Within PET-OMat-S (machine-learned potential), CdPb4S3Se2 (I4/mmm) is found to have an average volume per atom of 27 Å3/atom.